{"compound": "Si0.5Ge0.5(100)-(2×1), with one Cl on each dimer atom", "system": "etch step (*Ge)2GeCl2 + HCl(g) → (*Ge)GeCl3 + *GeH (HCl breaking the Ge-Ge back bond; once the site has reacted with 1 HCl), at the Ge that starts bonded to Cl at 2.17, Cl at 2.18, Ge at 2.45 and Ge at 2.46 Å, whose 2.46 Å bond breaks, 1.22 nm² cell", "method": "RPBE//r2SCAN+rVV10", "remark": "not checked against measurements; includes the strain of a crowded layer; one random arrangement of the alloy", "reactant adsorption energy (negative if bound) [eV]": 0.06, "E(product) − E(separated reactants) [eV]": 0.44}
{"compound": "hydroxyl-covered anatase TiO2(001) with a terminal OH density of 4.7 × 10¹⁴ cm⁻²", "system": "C atom (in C11H18OTi; bonded to 3 H and O) of the adsorbed product of the step O-H* + O-Ti(C5Me5)(OMe)2* → (O)2Ti(C5Me5)(OMe)* + MeOH (earlier: Ti(C5Me5)(OMe)3 binds at O-H and loses OMe as MeOH), 0.78 nm⁻² coverage", "method": "PBEsol ΔSCF on r2SCAN+rVV10 geometries", "remark": "not checked against measurements; the real surface's full reconstruction is left out; the product may have lower forms", "core-level C 1s binding-energy shift (relative to C bonded to 3 H and O in gaseous Ti(C5Me5)(OMe)3) [eV]": 0.30}